Calculated properties

[PBEsol on rescaled r2SCAN geometries] Cu (copper) [Fm-3m, No. 225], (111) cleavage with B occupying interstitial sites on the fracture plane, boron sheet concentration 4.52/nm², equivalent to 1 in every 4 primitive planar cells, neutral supercell, split at an interlayer distance of 2.06 Å (remark: not checked against measurements; a lower form of the guests in the crystal wasn't tried): E_seg per B atom (bulk → relaxed cleavage surface, negative values weaken cohesion) = -0.32 eV, relative change in relaxed W_sep vs. the pure crystal = -7.1 %